## (CH3)3CNH2* → (CH3)3CNH* + H* on Mo(110) precovered with 1.8 CH2CHCHCH2/nm², surface cell area 1.12 nm²
harmonic transition-state theory on optB88-vdW//rev-vdW-DF2 results
remark: the same calculation in rev-vdW-DF2 missed its lab check on clean surfaces' barriers; the layer has a lower arrangement that the search missed; may be too fast, as any rise to the separated fragments isn't counted
log10 of the forward rate constant in s⁻¹ (200 °C): 7.2
log10 of the forward rate constant in s⁻¹ (300 °C): 8.2
log10 of the forward rate constant in s⁻¹ (400 °C): 8.9

## gas-phase dissociative ionization e⁻ + Pt(MeCp)Me2(NH2) → Pt(MeCp)Me2 + NH2⁺ + 2 e⁻
B2GP-PLYP-D3(BJ)//ωB97X-D3(BJ) results
remark: not checked against measurements
thermochemical threshold energy at 0 K: 13.28 eV